Calculated properties

We ran HSE on $\mathrm{Ar_{i}}^{0}$ in RbNaPtF$_6$ [P312] (27-atom simulation cell) and found that its calculated widest DOS gap near the Fermi level E$_F$ is 5.017 eV and its calculated HOMO-LUMO gap is 5.017 eV.
We ran v2-sregTM on a PdNiCu$_2$(11$\bar{2}$0) slab [R$\bar{3}$m] (slab thickness = 3.9 Å) and found that its density of electronic states g(E) within roughly 0.2 eV on either side of the Fermi level is 0.821 states/eV per atom, its near-E$_F$ spin polarization is -36.46 % and its largest local magnetic moment (spin contribution) is 0.657 μB.
When a TaRhSi(100) slab [Pnma] (slab thickness = 9.5 Å) is calculated with DFT-LDA, the density of electronic states g(E) within roughly 0.2 eV on either side of the Fermi level is 0.443 states/eV per atom.
When a CaCdPH(11$\bar{2}$0) slab [P6$_3$mc] (slab thickness = 10.5 Å) is calculated with HISS, the IP is 4.91 eV.
When Zn$_2$GaPN$_4$ [I$\bar{4}$] is calculated with GGA-PBEsol, the bulk modulus B$_0$ is 195 GPa.
We ran HSE on a neutral Ga vacancy (site 2 of 2) in InGa6N7 [R3] (28-atom cell, from the pure elements) (remark: doubtful: it includes the strain energy of another functional's geometry) and found that its formation energy is 7.68 eV.
When Pd$_4$Sn [Fdd2] is calculated with PBEsol+DMFT, the largest local d moment surviving at long times in the paramagnet is 0.018 μB, the largest instantaneous d-shell magnetic moment is 0.664 μB and the quasiparticle mass enhancement is 1.045.
We ran SCAN+rVV10 on a La$_2$Ni$_3$Si$_2$(110) slab [C2/m] (slab thickness = 10.4 Å) (remark: doubtful: it includes the strain energy of another functional's geometry) and found that its surface energy σ is 1.50 J/m^2.